According to ωB97M-V//ωB97X-D3(BJ), the dissociation of BHBr⁻ into BH and Br⁻ in the gas phase (remark: not checked against measurements) has a dissociation energy D_0 of 1.24 eV.

According to PBEsol + Boltzmann transport with a constant mean free path, CoLaSi3 [I4mm, no. 107] (r2SCAN structure) (remark: the same calculation in r2SCAN missed its lab check) has an apparent carrier concentration from the magnitude of the mean Hall coefficient at 295 K of 9.05 ×10²² cm⁻³ and a μ_H(295 K) per nm of mean free path of 0.387 cm²/(V s).